- amorphous InGaO_x (In/Ga = 1/2), In atom (neighbours O at 2.02, 2.06, 2.10, 2.16 and 2.28 Å; nearest metal Ga at 3.11 Å; 2.38 Å from the defect) at an O vacancy (charge +2; the missing O was bonded to 1 In and 2 Ga; nearest metals In at 2.4 Å, Ga at 2.5 Å, Ga at 2.6 Å, Ga at 2.8 Å and Ga at 3.2 Å): LAK on r²SCAN geometries (remark: such values missed their lab check, which had only other elements; a learned potential made the glass; includes a lasting rearrangement of the glass) ¹¹⁵In nuclear quadrupole coupling constant (C_Q) -293 MHz, electric field gradient asymmetry parameter 0.52
- amorphous In-Zn oxide (In:Zn = 2:1), In atom (with a share of the trapped electrons; neighbours O at 2.07, 2.14 and 2.22 Å; nearest metal Zn at 2.58 Å; 1.84 Å from the defect) at an O vacancy (charge 0; the missing O was bonded to 3 In and 1 Zn; nearest metals Zn at 1.8 Å, In at 1.8 Å, In at 2.5 Å, In at 2.7 Å and Zn at 3.8 Å): DFT (r2SCAN) (remark: such values missed their lab check, which had only other elements; a learned potential made the glass; the sign means little, as η is near 1) ¹¹⁵In nuclear quadrupole coupling constant (C_Q) 302 MHz, electric field gradient asymmetry parameter 0.93